Computed values

Si₂H₆(ads) → 2 SiH₃(ads) on Mo(110) with 5.3 preadsorbed Cl atoms per nm², lateral cell area: 1.12 nm²; harmonic transition-state theory on RPBE//rev-vdW-DF2 (remark: the layer rearranges into a higher form than its reference, and a lower one may exist); common logarithm of the rate constant of the back reaction in s⁻¹ per site, at 300 °C and unit coverages: 0.8; base-10 logarithm of the reaction probability per incident gas molecule at 300 °C, if not blocked by the layer: 0.0
ALD surface step NiCl₂* + Si* → NiCl* + SiCl* on the Ni-terminated δ-Ni₂Si(100) slab (b < a < c convention); harmonic transition-state theory on rev-vdW-DF2 (remark: this method missed its lab check on barriers; the saddle is only one stage's, and another may be higher; DFT didn't follow the whole path); common logarithm of the rate constant of the back reaction in s⁻¹ per site, at 300 °C and unit coverages: 10.4
the reaction Ru(PF3)5* → Ru(PF3)4* + PF3* on Ru(0001); harmonic transition-state theory on RPBE//rev-vdW-DF2 (remark: the saddle is mainly another motion than the bond's breaking); common logarithm of the rate constant of the back reaction in s⁻¹ per site, at 300 °C and unit coverages: -12.5; log₁₀ of the surface reaction probability per collision from the gas phase at 300 °C: -25.2
the reaction HF* → F* + H* on Ir(111) precovered with 13.6 F per nm², 1.03 nm² cell; harmonic transition-state theory on RPBE//rev-vdW-DF2 (remark: only an estimate, as no saddle converged; may be too fast, as any rise to the separated fragments isn't counted; a reactant or product has no intact minimum); common logarithm of the rate constant of the back reaction in s⁻¹ per site, at 300 °C and unit coverages: 3.7
CCCC(CF₂)O_ads → CCCC(CF)O_ads + F_ads on aluminum-terminated theta-phase CuAl₂(001); harmonic transition-state theory on rev-vdW-DF2 (remark: this method missed its lab check on barriers; the surface itself rearranges); common logarithm of the rate constant of the back reaction in s⁻¹ per site, at 300 °C and unit coverages: -4.7
bond scission of adsorbed SiH₃SiH₂SiH₂ that gives SiH₂SiH₂* and SiH₃* on the Si-terminated (101̄2) surface of NbSi₂; harmonic transition-state theory on RPBE//rev-vdW-DF2 (remark: an adsorbate has partly split); common logarithm of the rate constant of the back reaction in s⁻¹ per site, at 300 °C and unit coverages: 3.5
CH₃N(C)CH₂CH₂N(CH)CH₃(a) → CH₃N(C)CH₂CH₂N(C)CH₃(a) + H(a) on CoAl(110)-Al/Co; harmonic transition-state theory on RPBE//rev-vdW-DF2 (remark: no saddle was found on the path); common logarithm of the rate constant of the back reaction in s⁻¹ per site, at 300 °C and unit coverages: 2.8
bond scission of adsorbed Si₃H₈ that gives SiH₃SiH₂* and SiH₃* on the Si-terminated (110) surface of Mo₃Si; harmonic transition-state theory on RPBE//rev-vdW-DF2 (remark: an adsorbate has partly split; an earlier saddle may be higher; it probably has a faster way to split); common logarithm of the rate constant of the back reaction in s⁻¹ per site, at 300 °C and unit coverages: 1.3